First-principles data

[r²SCAN+rVV10] silver niobium chloride (AgNbCl6) [R-3]: static relative permittivity = 12.5
[r²SCAN+rVV10] CdAlSiAs3 [C2221]: static relative permittivity = 12.3
[HSE06] aluminum nitride (AlN): static relative permittivity = 8.1 [measured: static permittivity = 8.8 (298 K)]
[r²SCAN] cubic K2Sn2O3: static relative permittivity = 8.9
[r²SCAN] monoclinic NiP2 [C2/c]: static relative permittivity = 24.0
[r²SCAN+rVV10] TaO2Br [Cmcm]: static relative permittivity = 46.7
[r²SCAN+D4] AlMoO4 [C2/m]: static relative permittivity = 31.6
[r²SCAN] Tl2BaSnSe4 [I-42m]: static relative permittivity = 21.3
[HSE06] MgSe2O5 [Pbcn]: static relative permittivity = 8.2
[r²SCAN] strontium silver bromide (SrAg2Br4) [I4/mmm]: static relative permittivity = 14.9
[r²SCAN] Hf2(CN2)N2 [P-3m1]: static relative permittivity = 17.3
[r²SCAN+rVV10] RbLiSe [P4/nmm]: static relative permittivity = 7.6
[r²SCAN] actinium magnesium zirconium oxide (Ac2MgZrO6) [P2_1/m]: static relative permittivity = 27.8
[r²SCAN] sodium cobalt selenide (NaCoSe2) [P-3m1]: static relative permittivity = 14.0
[r²SCAN] BaCa2PN [Cc]: static relative permittivity = 20.2
[r²SCAN+rVV10] Th2N2Te [I4/mmm]: static relative permittivity = 29.5
[r²SCAN+rVV10] sodium gold selenide (NaAuSe) [Cmcm]: static relative permittivity = 16.9
[r²SCAN] rubidium lithium tungsten oxide (RbLiWO4) [P6_3]: static relative permittivity = 5.9
[r²SCAN] Ba2OBr2 [Ibam]: static relative permittivity = 9.2
[r²SCAN] Ra2ScAsO6 [Fm-3m]: static relative permittivity = 34.6
[PBEsol] sodium aluminum fluoride (NaAlF4) [C2]: static relative permittivity = 5.2
[r²SCAN+rVV10] LiUO2(BO3) [P-1]: static relative permittivity = 9.1
[r²SCAN+D4] BiAsO4 [P2_1/m]: static relative permittivity = 22.0
[r²SCAN+rVV10] PdGeS [P213]: static relative permittivity = 33.2